When an O atom (bonded to 1 In and 2 Ga; 3.31 Å from the defect) at interstitial H (charge -1; as a hydroxyl; nearest metals Ga at 2.6 Å, Ga at 2.6 Å, Ga at 2.7 Å, Ga at 2.8 Å and Ga at 3.0 Å) in amorphous In-Ga oxide (In:Ga = 1:5) is calculated with r2SCAN meta-GGA (remark: not checked against measurements; a learned potential made the glass; metals trap two of the electrons, and in HSE06 such forms are almost never as stable as charge +1; includes a lasting rearrangement of the glass; without the cell's charged background, about 0.2 eV higher per unit of positive charge; with the core hole its sign may differ), the initial-state O 1s binding energy relative to the average for oxygen in the defect-free film is 0.34 eV and the O 1s BE shift (initial state only, same atom, defective minus pristine) is 0.07 eV.
When an O atom (bonded to 1 In, 1 Ga and 2 Zn at 1.97 to 2.14 Å) in amorphous In-Ga-Zn-O (In:Ga:Zn = 3:1:1) (pristine structure from quench run 7) is calculated with r²SCAN with semicore states (remark: such values missed their lab check; a learned potential made the glass), the C_Q (e²qQ/h) of ¹⁷O is -1.81 MHz.
We ran r²SCAN+rVV10//rev-vdW-DF2 on the reaction MoCl5* → MoCl4* + Cl* on Mo(110) precovered with 5.3 CO per nm² (1.12 nm² cell) (remark: the same calculation in rev-vdW-DF2 missed its lab check on clean surfaces' barriers; any barrier to entering the layer is left out) and found that its apparent activation barrier, referenced to the gas-phase reactant is -5.75 eV.
We ran DD-PBE0 on HSE06 geometries on a tin–silver defect pair (Sn_Zn–Ag_Zn) in ZnO (charge +2, spin 1/2, about C1 symmetry, nucleus: Zn with 4 O at 1.94 to 2.00 Å, 3.05 Å from the atom with the most spin) (remark: the isotropic part lacks core polarization) and found that its ⁶⁷Zn Fermi contact parameter a is -9.27 MHz and its axial hyperfine parameter b(⁶⁷Zn) (where A∥ = a + 2b) is -1.39 MHz.